{"formula": "KCl", "xc": "GW (G0W0 from PBE)", "computed energy band gap [eV]": 8.1, "experiment": "band gap = 8.5 eV (NaCl structure, approximate value)"}
{"formula": "MoAlB MAB phase", "case": "V_Al^0, relative to the pure elements, supercell of 30 atoms", "xc": "PET-OMat-S (machine-learned potential)", "ΔEf [eV]": 1.3}
{"formula": "CoB", "sg": "No. 62", "case": "Fe_Co, doped with 6.25% iron", "xc": "PBEsol", "a [Å]": 5.083, "unit-cell parameter b [Å]": 3.050, "unit-cell edge length c [Å]": 3.883, "average distance from the dopant site to its 7 nearest neighbors [Å]": 2.081, "ΔV_atom/V_atom [%]": 0.116}
{"formula": "La2FeAlO6", "sg": "R-3", "case": "neutral Al vacancy, 40-atom cell", "xc": "PBEsol", "remark": "doubtful", "average DOS within approximately ±0.4 eV of the Fermi level [states/eV per atom]": 0.326, "near-EF spin polarization [%]": -93.79, "net spin magnetisation per cell [μ_B]": 6.998, "highest spin magnetic moment among all atomic sites [μ_B]": 1.468}
{"formula": "B1 AgCl(001) surface", "case": "film 5.4 angstroms in thickness", "xc": "r2SCAN", "surface energy γ [J/m2]": 0.2}
{"formula": "WC-type WN(11-20) surface", "case": "film 5.7 angstroms in thickness", "xc": "PBE", "surface energy γ [J/m2]": 1.7}
{"formula": "Au2In3Sn(11-20) surface", "sg": "No. 160", "case": "film 4.6 angstroms in thickness", "xc": "PBEsol", "remark": "doubtful", "average DOS within approximately ±0.2 eV of the Fermi level [states/eV per atom]": 0.492}
{"formula": "PbBrI", "sg": "P3m1", "case": "sheet, 2 layers", "xc": "WC", "remark": "doubtful", "IP [eV]": 6.6}